Simulation summary

Within r2SCAN+rVV10, C15H11F2NO [P-1] is found to have an electrons per atom (filled shells, C 2p) of 2.7, a band centre from the valence band top (filled shells, C 2p) of -5.31 eV, an electrons per atom (filled shells, H 1s) of 0.7, a band centre from the valence band top (filled shells, H 1s) of -6.09 eV, an electrons per atom (filled shells, O 2p) of 4.6 and a band centre from the valence band top (filled shells, O 2p) of -3.70 eV.
Within r2SCAN, NaZnIn(SO4)3 [R3c] is found to have an electrons per atom (filled shells, Zn 3d) of 10, a band centre from the valence band top (filled shells, Zn 3d) of -3.66 eV, an electrons per atom (filled shells, In 5s) of 0.5, a band centre from the valence band top (filled shells, In 5s) of -7.62 eV, an electrons per atom (filled shells, In 5p) of 0.8 and a band centre from the valence band top (filled shells, In 5p) of -6.12 eV.
GdInF6 [Fm-3m] was studied in r2SCAN, where its electrons per atom (filled shells, Gd 5d) equals 0.9, its band centre from the valence band top (filled shells, Gd 5d) equals -2.04 eV, its electrons per atom (filled shells, Gd 4f) equals 7.1, its band centre from the valence band top (filled shells, Gd 4f) equals -0.68 eV, its electrons per atom (filled shells, In 5s) equals 0.4 and its band centre from the valence band top (filled shells, In 5s) equals -4.39 eV.
Within r2SCAN, KTlAs2O7 [P1] is found to have an electrons per atom (filled shells, K 3p) of 6.0, a band centre from the valence band top (filled shells, K 3p) of -10.99 eV, an electrons per atom (filled shells, Tl 6s) of 0.7, a band centre from the valence band top (filled shells, Tl 6s) of -5.33 eV, an electrons per atom (filled shells, Tl 6p) of 0.7 and a band centre from the valence band top (filled shells, Tl 6p) of -3.36 eV.
Within r2SCAN, VFe4Ni3 [Immm] is found to have an electrons per atom (filled shells, V 3d) of 4.0, a band centre from the Fermi level (filled shells, V 3d) of -2.50 eV, an electrons per atom (filled shells, Fe 3d) of 6.7, a band centre from the Fermi level (filled shells, Fe 3d) of -2.97 eV, an electrons per atom (filled shells, Ni 3d) of 8.8 and a band centre from the Fermi level (filled shells, Ni 3d) of -2.42 eV.
Within r2SCAN, RbRh(SO4)2 [C2/m] is found to have an electrons per atom (filled shells, Rb 4p) of 6.0, a band centre from the valence band top (filled shells, Rb 4p) of -9.15 eV, an electrons per atom (filled shells, Rh 4d) of 7.3, a band centre from the valence band top (filled shells, Rh 4d) of -2.15 eV, an electrons per atom (filled shells, S 3p) of 1.2 and a band centre from the valence band top (filled shells, S 3p) of -7.44 eV.
Ca4TbO(BO3)3 [Cm] was studied in r2SCAN, where its electrons per atom (filled shells, Tb 5d) equals 1.2, its band centre from the valence band top (filled shells, Tb 5d) equals -2.32 eV, its electrons per atom (filled shells, B 2p) equals 1.1, its band centre from the valence band top (filled shells, B 2p) equals -4.13 eV, its electrons per atom (filled shells, O 2p) equals 5.1 and its band centre from the valence band top (filled shells, O 2p) equals -2.29 eV.
Mg4IrPdIn2 [P-6m2] was studied in r2SCAN, where its electrons per atom (filled shells, In 5p) equals 2.8 and its band centre from the Fermi level (filled shells, In 5p) equals -2.79 eV.
Zr8ON2 [C2/m] was studied in r2SCAN, where its electrons per atom (filled shells, Zr 4d) equals 2.9, its band centre from the Fermi level (filled shells, Zr 4d) equals -1.77 eV, its electrons per atom (filled shells, O 2p) equals 4.8, its band centre from the Fermi level (filled shells, O 2p) equals -7.08 eV, its electrons per atom (filled shells, N 2p) equals 4.1 and its band centre from the Fermi level (filled shells, N 2p) equals -4.74 eV.
magnesium thioaluminate (MgAl2S4) [Fd-3m] was studied in r2SCAN, where its electrons per atom (filled shells, Al 3p) equals 1.7, its electrons per atom (filled shells, S 3p) equals 4.9 and its band centre from the valence band top (filled shells, S 3p) equals -2.07 eV.
Within r2SCAN, MgNi5P3 [Cmcm] is found to have an electrons per atom (filled shells, Ni 3d) of 8.9, a band centre from the Fermi level (filled shells, Ni 3d) of -2.60 eV, an electrons per atom (filled shells, P 3p) of 4.0 and a band centre from the Fermi level (filled shells, P 3p) of -5.28 eV.
Pb2VO(SeO3)3 [P2_1/c] was studied in r2SCAN+U, where its electrons per atom (filled shells, Se 4p) equals 2.1, its band centre from the valence band top (filled shells, Se 4p) equals -5.70 eV, its electrons per atom (filled shells, O 2p) equals 4.8 and its band centre from the valence band top (filled shells, O 2p) equals -3.63 eV.
LaPt2GaSi [P4/nmm] was studied in r2SCAN, where its electrons per atom (filled shells, La 5d) equals 2.1, its band centre from the Fermi level (filled shells, La 5d) equals -2.86 eV, its electrons per atom (filled shells, La 4f) equals 0.2, its band centre from the Fermi level (filled shells, La 4f) equals -2.15 eV, its electrons per atom (filled shells, Pt 5d) equals 8.9 and its band centre from the Fermi level (filled shells, Pt 5d) equals -3.92 eV.
C8H12N2O8Zn [P2_1/c] was studied in r2SCAN+rVV10, where its electrons per atom (filled shells, C 2p) equals 2.3, its band centre from the valence band top (filled shells, C 2p) equals -5.94 eV, its electrons per atom (filled shells, O 2p) equals 4.9 and its band centre from the valence band top (filled shells, O 2p) equals -4.69 eV.
BaScSe2F [P4/mmm] was studied in r2SCAN, where its electrons per atom (filled shells, F 2p) equals 5.6 and its band centre from the valence band top (filled shells, F 2p) equals -5.80 eV.
Within r2SCAN+U, CeFeO3 [Pnma] is found to have an electrons per atom (filled shells, Ce 5d) of 1.2, a band centre from the valence band top (filled shells, Ce 5d) of -4.98 eV, an electrons per atom (filled shells, Ce 4f) of 1.2, a band centre from the valence band top (filled shells, Ce 4f) of -0.44 eV, an electrons per atom (filled shells, Fe 3d) of 5.7 and a band centre from the valence band top (filled shells, Fe 3d) of -7.47 eV.
Within r2SCAN, ordered Ba0.5Ca0.5SnO3 [Pmc2_1] is found to have an electrons per atom (filled shells, Ba 5p) of 5.9, a band centre from the valence band top (filled shells, Ba 5p) of -9.95 eV, an electrons per atom (filled shells, Sn 5s) of 0.6, a band centre from the valence band top (filled shells, Sn 5s) of -6.47 eV, an electrons per atom (filled shells, Sn 5p) of 0.9 and a band centre from the valence band top (filled shells, Sn 5p) of -3.69 eV.
Ba2Pd6AlGe [C2/m] was studied in r2SCAN, where its electrons per atom (filled shells, Ba 5p) equals 6.0, its band centre from the Fermi level (filled shells, Ba 5p) equals -13.51 eV, its electrons per atom (filled shells, Pd 4d) equals 9.5, its band centre from the Fermi level (filled shells, Pd 4d) equals -2.86 eV, its electrons per atom (filled shells, Al 3p) equals 2.2 and its band centre from the Fermi level (filled shells, Al 3p) equals -2.67 eV.
Ca2GeSe4 [P2_1] was studied in r2SCAN+rVV10, where its electrons per atom (filled shells, Ge 4s) equals 1.3, its band centre from the valence band top (filled shells, Ge 4s) equals -9.44 eV, its electrons per atom (filled shells, Ge 4p) equals 2.3, its electrons per atom (filled shells, Se 4p) equals 4.9 and its band centre from the valence band top (filled shells, Se 4p) equals -1.84 eV.
Ti3Ga2N [P4_132] was studied in r2SCAN, where its electrons per atom (filled shells, Ti 3d) equals 2.8, its band centre from the Fermi level (filled shells, Ti 3d) equals -1.69 eV, its electrons per atom (filled shells, Ga 4s) equals 1.0, its band centre from the Fermi level (filled shells, Ga 4s) equals -7.48 eV, its electrons per atom (filled shells, Ga 4p) equals 2.5 and its band centre from the Fermi level (filled shells, Ga 4p) equals -3.31 eV.
Zr6AuGa [Pm-3] was studied in r2SCAN, where its electrons per atom (filled shells, Ga 4p) equals 2.5 and its band centre from the Fermi level (filled shells, Ga 4p) equals -2.17 eV.
Within r2SCAN, La5Sn3O [P63/mcm] is found to have an electrons per atom (filled shells, La 5d) of 1.9, a band centre from the Fermi level (filled shells, La 5d) of -1.96 eV, an electrons per atom (filled shells, La 4f) of 0.1, a band centre from the Fermi level (filled shells, La 4f) of -1.58 eV, an electrons per atom (filled shells, Sn 5s) of 1.4 and a band centre from the Fermi level (filled shells, Sn 5s) of -6.93 eV.
Within r2SCAN, Gd3Al4CmO12 [Pm] is found to have an electrons per atom (filled shells, Gd 5d) of 1.2, a band centre from the valence band top (filled shells, Gd 5d) of -3.40 eV, an electrons per atom (filled shells, Gd 4f) of 7.1, a band centre from the valence band top (filled shells, Gd 4f) of -3.14 eV, an electrons per atom (filled shells, Al 3p) of 0.7 and a band centre from the valence band top (filled shells, Al 3p) of -4.60 eV.
La2Rh3ZnP4 [P-4m2] was studied in r2SCAN, where its electrons per atom (filled shells, Zn 3d) equals 9.9, its band centre from the Fermi level (filled shells, Zn 3d) equals -8.01 eV, its electrons per atom (filled shells, P 3p) equals 3.6 and its band centre from the Fermi level (filled shells, P 3p) equals -4.29 eV.